According to PBEsol+D3, Rb4PbP2 (R-3m, No. 166) has a DOS near EF (about ±0.2 eV) of 1.252 states/eV per atom.
At the HSE06 level, MgBeSbH (P3m1, No. 156) shows a DOS near EF (about ±0.2 eV) of 0.098 states/eV per atom.
According to LDA, VS2 (vanadium(IV) sulfide) (R-3m, No. 166) (-0.8% biaxial strain parallel to (0001)) has a DOS near EF (about ±0.2 eV) of 0.719 states/eV per atom, a ⟨vF⟩ of 3.134 10⁵ m/s, a highest spin magnetic moment among all atomic sites of 0.000 μ_B, an elastic strain energy of 1.347 meV/atom and an average in-plane stress (tensile positive) of -1.807 GPa.
At the PBEsol level, Ba2Au2Sn (Immm, No. 71) (+3% biaxial strain parallel to (100)) shows a DOS near EF (about ±0.2 eV) of 0.391 states/eV per atom and an average in-plane stress (tensile positive) of 1.706 GPa.
According to TM, In4AlAs3Sb2 (R3m, No. 160) has a DOS near EF (about ±0.2 eV) of 0.035 states/eV per atom.
According to revTPSS, NbVB8 (C2/m, No. 12) has a DOS near EF (about ±0.2 eV) of 0.312 states/eV per atom.
At the AM05 level, CrPb3SeTe3 (R3m, No. 160) shows a DOS near EF (about ±0.2 eV) of 0.423 states/eV per atom, a spin polarisation of the electronic states near the Fermi level of 99.42 % and a highest spin magnetic moment among all atomic sites of 3.759 μ_B.
According to MS-B86bl, WTiMoS6 (P3m1, No. 156) has a DOS near EF (about ±0.2 eV) of 0.161 states/eV per atom.
According to r2SCAN, CoCu5 (P4/mmm, No. 123) has a DOS near EF (about ±0.2 eV) of 0.391 states/eV per atom, a spin polarisation of the electronic states near the Fermi level of -32.76 % and a highest spin magnetic moment among all atomic sites of 1.946 μ_B.
At the LDA level, Au2AgZn (P4mm, No. 99) shows a DOS near EF (about ±0.2 eV) of 0.248 states/eV per atom and a ⟨vF⟩ of 12.03 10⁵ m/s.
At the LAK level, TaNb3AsSb3 (Pmm2) shows a DOS near EF (about ±0.2 eV) of 0.223 states/eV per atom.
At the AM05 level, TaNbAg3 (Cmcm, No. 63) (remark: doubtful) shows a DOS near EF (about ±0.2 eV) of 0.874 states/eV per atom.
According to LDA, InGaSb2 (C222, No. 21) has a DOS near EF (about ±0.2 eV) of 0.394 states/eV per atom and a ⟨vF⟩ of 10.55 10⁵ m/s.
According to SOGGA, ScPt2In (P4/mmm, No. 123) has a DOS near EF (about ±0.2 eV) of 0.423 states/eV per atom, a ⟨vF⟩ of 5.770 10⁵ m/s, a Voigt–Reuss–Hill shear modulus of 51.84 GPa, an E_Hill of 140.8 GPa, a single-crystal elastic constant C11 of 200.4 GPa and a single-crystal elastic constant C12 of 167.5 GPa.
According to MS0, RhAg4 (I4/m, No. 87) ([001] axis strained uniaxially by -2.4%) has a DOS near EF (about ±0.2 eV) of 0.483 states/eV per atom, an elastic strain energy of 1.978 meV/atom and a σ (uniaxial, tension positive) of -1.498 GPa.
At the rMS-RPBEl level, β-wolfram shows a DOS near EF (about ±0.2 eV) of 0.298 states/eV per atom.